MnP-type nickel monosilicide (Pnma), (001) face, 13.8-Å-thick slab
functional: PBEsol
density of states within about 0.2 eV of the Fermi level: 0.396 states/eV per atom

tetragonal CaCu₄Zn₂ (I4/mmm), (101) face, 3.9-Å-thick slab
functional: SOGGA
remark: doubtful: the k-mesh, or the interpolation on it, may be too coarse
density of states within about 0.2 eV of the Fermi level: 0.346 states/eV per atom

orthorhombic Sc₂Si₃ (Fdd2), (100) face, 6.7-Å-thick slab
functional: r²SCAN
density of states within about 0.2 eV of the Fermi level: 0.454 states/eV per atom

rhombohedral Ga₂In₂PSb₃ (R3̄m), (112̄0) face, 9.9-Å-thick slab
functional: HSE06
remark: doubtful
density of states within about 0.2 eV of the Fermi level: 0.333 states/eV per atom

BaGa4 (I4/mmm), (100) surface, 11.3 Å film
functional: HSE06
remark: doubtful
density of states within about 0.2 eV of the Fermi level: 0.411 states/eV per atom

Co2Pt3 (I4/mmm)
functional: r²SCAN
density of states within about 0.2 eV of the Fermi level: 0.742 states/eV per atom
spin polarisation near the Fermi level: -57.92 %
largest spin moment on one atom: 2.171 μB

BaRhCu2, (11-20) film, about 8 Å thick (on the ordered crystal's own axes), with Pd for the outermost Cu
functional: r²SCAN
density of states within about 0.2 eV of the Fermi level: 0.673 states/eV per atom

B2 GaRh (Pm3̄m), (110) face, 4.2-Å-thick slab
functional: GAM
density of states within about 0.2 eV of the Fermi level: 0.670 states/eV per atom

tetragonal N₄V₃W₃ (P4mm), (110) face, 4.1-Å-thick slab
functional: rev-vdW-DF2
density of states within about 0.2 eV of the Fermi level: 0.625 states/eV per atom

hexagonal Ir₂Ti₃Zn₃ (P6̄2m), (101̄0) face, 18.1-Å-thick slab
functional: r²SCAN
density of states within about 0.2 eV of the Fermi level: 0.683 states/eV per atom

SrCaAg (C2/m), (110) surface, 16.1 Å film
functional: r²SCAN
density of states within about 0.2 eV of the Fermi level: 0.709 states/eV per atom

Zr2Ge, (100) film, about 8 Å thick, with Sb for the outermost Ge
functional: HSEsol
density of states within about 0.2 eV of the Fermi level: 0.794 states/eV per atom